We ran DFT (PBE) on a Ni-for-Cu substitution (Ni_{Cu}) in S-phase MgCuAl2 (12.5% Ni-doped) and found that its density of states N(E) averaged over approximately EF ± 0.4 eV is 0.289 states/eV per atom.
We ran DFT (PBEsol) on a neutral C vacancy (site 1 of 3) in GeSi8C3 (P3m1) (36-atom cell) and found that its density of states N(E) averaged over approximately EF ± 0.4 eV is 0.219 states/eV per atom.
When Sc substituting for Zr in ZrMo2 (I41/amd) (under -0.8% of biaxial strain in the (001) plane, 25% Sc) is calculated with DFT-LDA, the density of states N(E) averaged over approximately EF ± 0.4 eV is 0.689 states/eV per atom.
We ran PBE+D3(BJ) on Te substituting for Br in Au2BrI (Amm2) (1 in 8) and found that its density of states N(E) averaged over approximately EF ± 0.4 eV is 0.256 states/eV per atom.
We ran WC on TaVN2 (No. 174) and found that its density of states N(E) averaged over approximately EF ± 0.4 eV is 0.245 states/eV per atom.
When YB6 (Pm-3m) is calculated with r2SCAN meta-GGA, the density of states N(E) averaged over approximately EF ± 0.4 eV is 0.120 states/eV per atom.
When TaWSSe3 (No. 156) is calculated with r²SCAN+D3(BJ)-ATM (remark: doubtful), the density of states N(E) averaged over approximately EF ± 0.4 eV is 0.361 states/eV per atom.
When a Ta-for-Mo substitution (Ta_{Mo}) (site 1 of 2) in WMoN2 (No. 156) (12.5% Ta-doped) is calculated with r2SCAN meta-GGA, the density of states N(E) averaged over approximately EF ± 0.4 eV is 0.339 states/eV per atom.
When a Co-for-Pt substitution (Co_{Pt}) (site 3 of 4) in NbMoPt4Si6 (No. 6) (1-in-8 replacement) is calculated with DFT (PBE), the density of states N(E) averaged over approximately EF ± 0.4 eV is 0.289 states/eV per atom.
When W substituting for Mo in HfZrMo4 (F-43m) (25% W) is calculated with r2SCAN meta-GGA, the density of states N(E) averaged over approximately EF ± 0.4 eV is 0.512 states/eV per atom.
When neutral interstitial O (O_{i}) in IrRhPt6 (No. 187) (cell size N_atoms = 24) is calculated with DFT (PBE) (remark: doubtful: the cells may differ in a second way, such as a distortion that only some of them made, so their differences needn't come from the stated change), the density of states N(E) averaged over approximately EF ± 0.4 eV is 1.062 states/eV per atom.
When neutral antisite Li on the In sublattice (Li_{In}) in Li3InGa (No. 160) (cell size N_atoms = 35) is calculated with PW91, the density of states N(E) averaged over approximately EF ± 0.4 eV is 0.223 states/eV per atom.
When neutral antisite Ga on the Be sublattice (Ga_{Be}) in Be2GaTi3 (No. 164) (cell size N_atoms = 36) is calculated with DFT (PBEsol), the density of states N(E) averaged over approximately EF ± 0.4 eV is 0.720 states/eV per atom.
We ran DFT-LDA on Ga3AlAs2Sb2 (No. 156) and found that its density of states N(E) averaged over approximately EF ± 0.4 eV is 0.052 states/eV per atom.
When Mn2SbAs (No. 187) is calculated with DFT (PBE), the density of states N(E) averaged over approximately EF ± 0.4 eV is 0.666 states/eV per atom, the spin polarisation of the electronic states near the Fermi level is -15.29 % and the maximum local spin moment is 3.031 μB.
We ran DFT (PBEsol) on a Sb-for-Ge substitution (Sb_{Ge}) (next to 3 Sn and 3 Zr) in Zr4Ge3Sn (No. 156) ((0001) biaxial strain ε∥ = +2.4% (ordered-cell indexing), 16.7% Sb) and found that its density of states N(E) averaged over approximately EF ± 0.4 eV is 0.798 states/eV per atom.
We ran DFT (PBE) on a Cd-for-Au substitution (Cd_{Au}) in YAu4Ag (No. 216) (1-in-16 replacement) and found that its density of states N(E) averaged over approximately EF ± 0.4 eV is 0.462 states/eV per atom.
We ran DFT (PBEsol) on a neutral Hf vacancy in Co2HfSi2 (I4/mmm) (under -1.5% of biaxial strain in the (001) plane (on the ordered crystal's own axes), 25-atom cell) and found that its density of states N(E) averaged over approximately EF ± 0.4 eV is 0.536 states/eV per atom.
When the neutral Hf vacancy (V_{Hf}) (site 1 of 2) in Hf2MoWO10 (No. 8) (cell size N_atoms = 28) is calculated with DFT (PBEsol) (remark: doubtful: the average over energy may be far from the value at the Fermi level itself, and can even change the other way), the density of states N(E) averaged over approximately EF ± 0.4 eV is 0.049 states/eV per atom.
We ran r2SCAN meta-GGA on Rh (rhodium metal) (No. 194) and found that its density of states N(E) averaged over approximately EF ± 0.4 eV is 1.429 states/eV per atom.
We ran r2SCAN meta-GGA on TiVSi4 (F222) and found that its density of states N(E) averaged over approximately EF ± 0.4 eV is 0.328 states/eV per atom.
We ran DFT (PBE) on Cs4Ba3Na5 (No. 38) and found that its density of states N(E) averaged over approximately EF ± 0.4 eV is 1.041 states/eV per atom.
We ran DFT (PBEsol) on the neutral C vacancy (V_{C}) in ZrNbCN (No. 160) (cell size N_atoms = 28) and found that its density of states N(E) averaged over approximately EF ± 0.4 eV is 0.365 states/eV per atom.
We ran DFT (PBEsol) on a P-for-Te substitution (P_{Te}) (next to 1 Cu and 3 Ga) in CuGaTe2 (copper gallium telluride) (No. 160) (12.5% P-doped) (remark: doubtful: the average over energy may be far from the value at the Fermi level itself, and can even change the other way) and found that its density of states N(E) averaged over approximately EF ± 0.4 eV is 0.191 states/eV per atom.
When In2CTe (No. 160) is calculated with DFT (PBEsol), the density of states N(E) averaged over approximately EF ± 0.4 eV is 0.043 states/eV per atom.
When a neutral Ag vacancy (site 2 of 2) in Ag2Cu3Se4 (P-43m) (36-atom cell) is calculated with DFT (PBE), the density of states N(E) averaged over approximately EF ± 0.4 eV is 0.704 states/eV per atom.
We ran DFT (PBE) on β-zirconium monosilicide and found that its density of states N(E) averaged over approximately EF ± 0.4 eV is 0.336 states/eV per atom.
When TiTaSi4 (No. 11) is calculated with DFT-LDA, the density of states N(E) averaged over approximately EF ± 0.4 eV is 0.402 states/eV per atom.
When P substituting for C in TaNbC2 (P-6m2) (5.56% P) is calculated with DFT (PBE), the density of states N(E) averaged over approximately EF ± 0.4 eV is 0.420 states/eV per atom.
We ran WC on a Pb-for-Ga substitution (Pb_{Ga}) (site 1 of 2) in GeGa2Sb2Te7 (No. 156) (1-in-8 replacement) and found that its density of states N(E) averaged over approximately EF ± 0.4 eV is 0.424 states/eV per atom.
We ran PBE+D2 on tetragonal Nb4N3 and found that its density of states N(E) averaged over approximately EF ± 0.4 eV is 0.394 states/eV per atom.
We ran r2SCAN meta-GGA on ZnZr2 (No. 69) and found that its density of states N(E) averaged over approximately EF ± 0.4 eV is 0.837 states/eV per atom.